Simulation summary

Task: estimate the r2SCAN result for hexagonal chromium titanium tungsten nitride (Cr2TiW2N5) (P-6m2) (P-6m2 order with 10% unlike pairs).
Answer: calculated band gap 0.00 eV